Calculated properties

Task: estimate the DFT-PBEsol result for Zn_Ti in L12 Pt3Ti (1 in 8) (remark: doubtful).
Answer: density of electronic states g(E) within roughly 0.4 eV on either side of the Fermi level 0.444 states/eV per atom

Task: estimate the EV93 result for Mo8W2Ta(110) surface (C2/m) (12.4 Å film).
Answer: vacuum work function 3.49 eV

Task: estimate the DFT-r2SCAN result for AgAs2(001) surface (P2_1/c) (7.7 Å film).
Answer: computed band gap 0.00 eV

Task: estimate the MS-PBEl result for Pb_Zr (site 1 of 4) in MoZr4HfN6 (P3m1) (1 in 16) (remark: doubtful: it includes the strain energy of another functional's geometry).
Answer: substitution energy E_sub 5.82 eV

Task: estimate the TM result for In_Ge (next to 1 Ge and 4 Rh) in Rh3IrY2Ge4 (C222) (1 in 12) (remark: doubtful: it includes the strain energy of another functional's geometry).
Answer: substitution energy E_sub 1.49 eV

Q: What does DD-r²SCANH give for neutral v_I (site 2 of 2) in Sn3Br2I4 (P-3m1) (36-atom cell) (remark: doubtful)?
A: The computed largest Eg near the Fermi energy is 0.918 eV.

Q: What does DFT-PBEsol give for Zn2HgSSe2 (Imm2) (remark: without LO-TO splitting)?
A: The top zone-centre optical mode is 275 cm⁻¹.

Q: What does DFT-r2SCAN give for CaRuRhAs2 (I-4m2)?
A: The density of electronic states g(E) within roughly 0.2 eV on either side of the Fermi level is 0.360 states/eV per atom.

Q: What does DFT-PBEsol give for SnRuMnTi(110) surface (F-43m) (6.5 Å film)?
A: The mean NN distance is 2.554 Å, the slab thickness between the outermost nuclei is 4.950 Å and the smallest interatomic separation is 2.444 Å.

Q: What does HSEsol give for VZrSe4(001) surface (P2_1) (13.1 Å film)?
A: The density of electronic states g(E) within roughly 0.2 eV on either side of the Fermi level is 0.084 states/eV per atom, the electron spin polarization in an energy window around EF is 21.11 % and the largest atomic spin magnetic moment is 1.570 μ_B.

Task: estimate the MACE-MPA-0 (machine-learned potential) result for Pb_Al in AlZnSiN3 (P1) (1 in 6).
Answer: substitution energy E_sub 6.06 eV

Task: estimate the rev-vdW-DF2 result for Sb2SnTe3Se2 (P1).
Answer: heat of formation -0.07 eV/atom

Q: What does MVS give for Sb_Se in a sheet of MoSSe (1 in 12)?
A: The M_tot per cell is 1 μ_B and the largest atomic spin magnetic moment is 0.265 μ_B.

Task: estimate the DFT (LDA) result for neutral v_S (site 3 of 4) in SnTi2ZrS8 (P2/m) (24-atom cell, from the pure elements) (remark: doubtful: it includes the strain energy of another functional's geometry).
Answer: formation energy E_f 1.77 eV

Task: estimate the DFT-PBEsol result for Mg2SrH6 (P-31m).
Answer: atomic volume 12.8 Å3/atom

Q: What does DFT-HSE06 give for AuPd9Mg4P4 (Cm) (far pair) (remark: doubtful: it includes the strain energy of another functional's geometry)?
A: The pair association energy (negative favors association) is 0.726 eV.

Task: estimate the SG4 result for neutral v_Ga (next to 2 N) in Ga2NAs (Cm) (32-atom cell, from the pure elements) (remark: doubtful: it includes the strain energy of another functional's geometry).
Answer: formation energy E_f 1.32 eV

Q: What does BEEF-vdW give for Bi4SnSc5 (I4/m) (remark: doubtful: it includes the strain energy of another functional's geometry)?
A: The heat of formation is -0.55 eV/atom.

Task: estimate the DFT-HSE06 result for NaTe (Pbam).
Answer: computed band gap 0.77 eV

Q: What does r²SCAN+rVV10 give for neutral Sn_i in ZnSnO2 (P-1) (32-atom cell, from the pure elements)?
A: The formation energy E_f is 1.90 eV.

Q: What does DFT-HSE06 give for TlF3(010) surface (Pnma) (10.6 Å film)?
A: The computed band gap is 3.49 eV.

Q: What does GAM give for the (11-20) surface of ZnMoF6 (R-3) (13.0 Å film)?
A: The electron affinity is 6.00 eV.

Task: estimate the PBEsol+DMFT result for Mn_Co in CoPdGe (P-62m) (1 in 9) (remark: not the ground state).
Answer: largest long-lived d-shell local moment in the paramagnetic state 3.791 μ_B and largest instantaneous d-shell magnetic moment 3.889 μ_B

Q: What does DFT-PBEsol give for trirutile VTa2O6 (remark: not the ground state)?
A: The largest atomic spin magnetic moment is 1.917 μ_B.